Q: What does PET-MAD-S 1.6 (machine-learned potential) give for Sr_{Mg} (4-fold site) in Mg3Nb6O11 (space group P-3m1) (substitution level 1/6)?
A: The substitution energy E_sub is 0.2 eV.

Task: estimate the PET-OMat-S (machine-learned potential) result for Ga_{Cd} (site 1 of 3) in ordered Cd0.75Zn0.25Se0.5Te0.5 (space group Pmm2) (substitution level 1/12).
Answer: substitution energy E_sub 0.5 eV

Task: estimate the DFT (LDA) result for C_{Si} in wurtz-stannite Cu2ZnSiS4 (substitution level 1/4) (remark: doubtful: it includes the strain energy of another functional's geometry).
Answer: substitution energy E_sub 3.9 eV

Q: What does MACE-MPA-0+D3(BJ) (machine-learned potential) give for I_{Se} (site 1 of 3) in Hg5ZnS3Se3 (space group P3m1) (substitution level 1/9)?
A: The substitution energy E_sub is -0.3 eV.

Q: What does HSE06+D3(BJ) give for O_{N} (site 1 of 9) in BiN9 (space group P-1) (substitution level 1/36)?
A: The substitution energy E_sub is 0.0 eV.

Q: What does PET-OMat-S (machine-learned potential) give for Bi_{Se} in Zn3S2Se (space group P3m1) (substitution level 1/4)?
A: The substitution energy E_sub is 3.0 eV.

Task: estimate the SevenNet-0 (machine-learned potential) result for I_{S} (site 4 of 4) in 6R-TaS2 (substitution level 1/16) (remark: doubtful: it includes the strain energy of another functional's geometry).
Answer: substitution energy E_sub 0.6 eV

Task: estimate the DFT-r2SCAN result for Hg_{Au} (next to 2 Au, 2 In and 6 Ni) in Ni2Au2In (space group C2/c) (substitution level 1/12).
Answer: substitution energy E_sub 0.3 eV

Q: What does PET-OMat-S (machine-learned potential) give for Ag_{Ru} in NbRu2Cu (space group P4/mmm) (substitution level 1/16)?
A: The substitution energy E_sub is 0.5 eV.

Task: estimate the DFT-PBEsol result for Bi_{Te} (site 3 of 3) in ordered PbSe0.5Te0.5 (space group Pm) (substitution level 1/6).
Answer: substitution energy E_sub 1.3 eV

Task: estimate the HSE06+D3(BJ) result for N_{S} (site 2 of 3) in Ta2PdS6 (space group C2/m) (substitution level 1/18).
Answer: substitution energy E_sub 2.7 eV

Q: What does DFT-r2SCAN give for Nb_{W} in SrWGaO5 (space group C2/c) (substitution level 1/4) (remark: doubtful)?
A: The substitution energy E_sub is -2.8 eV.

Q: What does r²SCAN+D3(BJ)-ATM give for Ta substituting for Ca in Ca2Al2O5 (space group Ima2) (1 in 8)?
A: The substitution energy E_sub is 6.5 eV.

Task: estimate the DFT-PBEsol result for Sb substituting for Ge (site 2 of 2) in BaCaRh2Ge2 (space group P4mm) (1 in 8).
Answer: substitution energy E_sub 0.1 eV

Q: What does DFT (LDA) give for P_{S} (site 1 of 3) in ordered GaTe0.25S0.75 (space group Cm) (substitution level 1/12) (remark: doubtful: it includes the strain energy of another functional's geometry)?
A: The substitution energy E_sub is 1.6 eV.

Q: What does DFT-r2SCAN give for Fe substituting for Pt in fluorite-type PtAl2 (space group Fm-3m) (1 in 16)?
A: The substitution energy E_sub is 3.2 eV.